optB88-vdW//rev-vdW-DF2 run on reaction 1/2 [RuF5]2(g) + 5/6 B2H6(g) → Ru(s) + 5/3 BF3(g) + 5/2 H2(g) (remark: this method missed its lab check, putting depositions too far uphill) finished: E_elec(products) − E_elec(reactants) = -8.50 eV, Gibbs reaction energy at 200 °C, all gases at 1 bar each = -10.45 eV, Gibbs reaction energy at 300 °C, all gases at 1 bar each = -10.80 eV, Gibbs reaction energy at 400 °C, all gases at 1 bar each = -11.15 eV
PBEsol run on adsorbed Ir cluster of 6 atoms on alpha-cristobalite SiO2 (101) having 4.9 NH2 sites per nm², unreacted with the surface (remark: the same calculation in r2SCAN+rVV10 missed its lab check; may include a change of the surface itself; the program warned about an electronic state; the surface is metastable, as it has a lower form) finished: energy of the heaped or upright form less the flat-lying form = -1.48 eV
PBE0-D3(BJ) run on gas-phase reaction CH3Br → CH2Br + H finished: C-H internuclear distance to the outgoing ligand in the undissociated reactant = 1.085 Å, overall Wiberg-Mayer bond order between the leaving ligand and the rest of the complex = 0.94, relaxed bond force constant k_relaxed for the bond that dissociates = 549 N/m, sum of Bader atomic charges over the leaving ligand in the reactant = 0.05 e, vertical bond dissociation energy, electronic energy only = 464 kJ mol⁻¹
rev-vdW-DF2//r2SCAN+rVV10 run on clean (110) surface of molybdenum, reaction benzotriazole → C6H4N3* + H* (by C-H scission), 1.12 nm² supercell (remark: r2SCAN+rVV10 missed its lab check on barriers) finished: E_a from the adsorbed state = 0.72 eV, saddle-point energy relative to the isolated reactants = -3.00 eV
transition-state theory on rev-vdW-DF2//r2SCAN+rVV10 run on amorphous Si3N4 with surface densities of 4.3 NH2 and 4.3 NH per nm², reaction [C2H3O2]* + Mo(NtBu)2(NMe2)2 → NMe2* + [C2H3O2]Mo(NtBu)2(NMe2) (Mo(NtBu)2(NMe2)2 = bis(tert-butylimido)bis(dimethylamido)molybdenum) at a full inhibitor layer of acetic acid (bound by AcOH + NH2* → C2H3O2* + NH3; 4.3 per nm²), supercell area 1.16 nm², p_gas = 10 Pa (remark: not checked against measurements; an unconfirmed saddle; crowded by its periodic images; its edge-sharing tetrahedra may be unusually reactive; one patch of a glass that a learned potential made; other bonds change too; the slab has a lower form; with estimated vibrations) finished: log10[k(250 °C)/s⁻¹] for the adsorbed precursor state reacting = -12.0
r2SCAN+rVV10 run on HfO2(-111) (monoclinic, fluorinated surface, 18.3 F/nm²), ligand transfer F* + Ga(NMe2)3 → NMe2* + GaF(NMe2)2, which hands NMe2 to a top Hf atom (originally bonded to 5 F and 3 O), 1.31 nm² surface cell (remark: not checked against measurements; the starting site has a lower form; the surface is metastable, as it has a lower form) finished: adsorption energy before reaction (negative if bound) = -1.14 eV, E_rxn, isolated reactants to isolated products = 0.50 eV, energy of the adsorbed product state with respect to the separated reactants = -1.19 eV, reaction energy of the product desorption step = 1.69 eV, overall reaction energy for the lowest-energy surface structure found, separated reactants to separated products = 0.31 eV
RPBE on rescaled rev-vdW-DF2 geometries run on Mg_Ir in the outermost atomic layer of Ir(100) (remark: the same calculation in rev-vdW-DF2 missed its lab check on pure metals; the real surface reconstructs, unlike this one) finished: reaction energy ΔE for host + Mg(s) → Mg-substituted host + Ir(s) = -1.46 eV, energy of segregation from the corresponding site 3.8 Å deep to this site (negative if favorable) = -0.90 eV
HSE06 + Boltzmann transport with a constant mean free path run on ruthenium silicide Ru2Si in #62, r2SCAN-relaxed structure, b < a < c (remark: not checked against measurements) finished: transverse Lorentz-force magnetoresistance Δρ/ρ (mean over three axes, B × MFP = 100 T nm) = 1.4 %, transverse Lorentz-force magnetoresistance Δρ/ρ (mean over three axes, B × MFP = 1000 T nm) = 34 %, longitudinal orbital MR (three-axis average, field × mean free path = 100 T nm) = 0.49 %, longitudinal orbital MR (three-axis average, field × mean free path = 1000 T nm) = 15 %
r2SCAN with a full core hole run on InGaZnO4 in a low-density amorphous state at 5.53 g/cm³, mean spectrum of 8 random O atoms, defect-free, melt-quenched sample 1, broadened by 1 eV, energy scale aligned to the experimental peak of ZnO (remark: not checked against measurements; a learned potential made the glass) finished: absorption cross-section at the only O K-edge peak = 0.92 Mb
ωB97X-D3(BJ) run on intermediate local minimum on the PES of the gas-phase insertion RhCl3 + SiH2 → Rh(SiH2Cl)Cl2, on the singlet surface, new bonds made with the old ones still present (remark: a ground state's spin is unsure) finished: S − S(separated reactants) at 298 K and 1 bar = -155.3 J/(mol K)
transition-state theory on optB88-vdW//r2SCAN+rVV10 run on OH-terminated amorphous Al2O3 (7.2 OH nm⁻²), reaction MoCl5 → MoCl4* + Cl* at a full inhibitor layer of 1,2,4-triazole (bound by triazole + OH* → C2H2N3* + H2O; 2.7 per nm²), supercell area 1.11 nm², p_gas = 10 Pa (remark: not checked against measurements; from a constrained structure, not a true saddle; one patch of a glass that a learned potential made; the slab has a lower form; the top may be a constrained point on the way into the layer; with estimated vibrations) finished: log10[k(400 °C)/s⁻¹] for the adsorbed precursor state reacting = 3.5
transition-state theory on rev-vdW-DF2 on r2SCAN+rVV10 geometries run on amorphous Si4O5N2, one triplet O2 molecule (remark: not checked against measurements; a learned potential made the glass; the search can miss sites where the gas takes an electron or reacts; uncertain by an order of magnitude or more; a real film may be far more permeable) finished: log10 P (P in mol m⁻¹ s⁻¹ Pa⁻¹, dilute gas, 25 °C, median of 5 cells) = -38.4, log10 P (P in mol m⁻¹ s⁻¹ Pa⁻¹, dilute gas, 200 °C, median of 5 cells) = -29.8, log10 P (P in mol m⁻¹ s⁻¹ Pa⁻¹, dilute gas, 400 °C, median of 5 cells) = -25.4, log10 P (P in mol m⁻¹ s⁻¹ Pa⁻¹, dilute gas, 900 °C, median of 5 cells) = -20.9
harmonic transition-state theory on RPBE//rev-vdW-DF2 run on reaction Ta(CH3)* → Ta* + CH3* on Al-terminated Al3Ta(110) finished: log10 of the forward rate constant in s⁻¹ at 200 °C = 2.2, log10 of the forward rate constant in s⁻¹ at 300 °C = 4.0, log10 of the forward rate constant in s⁻¹ at 400 °C = 5.2, log10 of the reverse rate constant in s⁻¹ at 300 °C, per site at unit coverages = 7.5
rev-vdW-DF2//r2SCAN+rVV10 run on otherwise hydrogen-covered silicon (001)-(2×1) surface with SB steps in the nonrebonded configuration, reaction SiH2CH3* + H* → SiH2* + CH4(g) (elimination from an adsorbed fragment; the group's CH3 leaves with the other site's H) at two neighbouring atoms of a step's edge (Si-SiH2CH3 and Si-H), 4.73 nm² surface cell (remark: not checked against measurements) finished: activation energy E_a = 2.78 eV
DD-PBE0 run on interstitial O in amorphous In-Zn oxide (In:Zn = 1:3), at a site where it rests at charge 0 as a peroxide ion, with O bonded to Zn at 1.98 Å, In at 2.18 Å, and O bonded to Zn at 1.94 Å, Zn at 2.08 Å, In at 2.27 Å (remark: a learned potential made the glass; not checked against measurements, and a related check on crystals missed; one site in one model; includes a lasting rearrangement of the glass) finished: (0/2-) charge transition level below the CBM = 0.99 eV, (0/2-) charge transition level above the VBM = 1.79 eV